First-principles data

α-GaN, pair made of Ca at the Ga position and F in an interstitial position, charge -1, spin 1/2, about C1 symmetry, nucleus: Ga with 4 N at 1.89 to 1.94 Å, 1.89 Å from the atom with the most spin / HSE06 hybrid DFT (remark: the isotropic part lacks core polarization) / ⁶⁹Ga isotropic hyperfine coupling -123 MHz / axial hyperfine coupling constant b of ⁶⁹Ga (with A∥ = a + 2b) 5.31 MHz
β-Ga2O3 in C2/m, Sr at the Ga position, charge 0, spin 1/2, on the Ga site with 6 O at a mean 2.00 Å, about C1 symmetry, nucleus: Ga with 6 O at 1.93 to 2.08 Å, 3.25 Å from the atom with the most spin / DD-PBE0 on HSE06 geometries (remark: a lower, rearranged state exists; the isotropic part lacks core polarization) / ⁶⁹Ga isotropic hyperfine coupling -26.7 MHz / axial hyperfine coupling constant b of ⁶⁹Ga (with A∥ = a + 2b) 0.36 MHz